compound, system, method, remark, shift of the top interface's electron barrier from the stoichiometric interface's [eV]
shorted FeCAP made of (001)-oriented Pca21 Hf0.5Zr0.5O2 and Mo(110) electrodes, "8 cation planes thick, ordered alloy, bcc Mo strained to fit the film, abrupt single-domain model, polarization counted from cubic fluorite, with 1/2 N added for each outermost cation at its top interface, polarized toward the top interface", PBEsol on r2SCAN+rVV10 geometries, not checked against measurements, 0.17